Computed values

Crystal & Space group & Method & Remark & Magnetic moment per atom [μB per atom] & experiment \\
\hline
Cs6Ga4W3Mo3Te14 & Cm & r2SCAN+rVV10 & - & 0.00 & - \\
NaLa4Pd15 & P4/mmm & r²SCAN & the magnetic order is undecided & 0.03 & - \\
ScHf5N4 & C2/m & r²SCAN & - & 0.00 & - \\
KI & Pm-3m & r2SCAN+rVV10 & - & 0.00 & - \\
Sr2IrO4 & P-62m & r²SCAN & the magnetic order is undecided & 0.05 & Sr2IrO4 (I41/acd): saturation moment per atom 0.02 μB (weak ferromagnetic net moment from canted spins) \\
YSi3 & P-6m2 & r2SCAN+rVV10 & - & 0.00 & - \\
MgSnGeO4 & Pnma & PBEsol & - & 0.00 & - \\
NaBi3Ge5O14(SO4) & P1 & r2SCANh & - & 0.00 & - \\
Hf3WC4 & Cmmm & r²SCAN & - & 0.00 & - \\
Zr8C3Se6 & P21/m & r²SCAN & - & 0.00 & - \\
KScTeS & R3m & r2SCAN+rVV10 & - & 0.00 & - \\
Li6ZnGe3Te2S8 & C2 & r2SCAN+rVV10 & - & 0.00 & - \\